Calculated properties

[DFT (LDA)] WMo2Si6 (Fmmm), (010) surface, 7.8 Å film: mean density of states in a window of roughly ±0.2 eV centred on EF = 0.578 states/eV per atom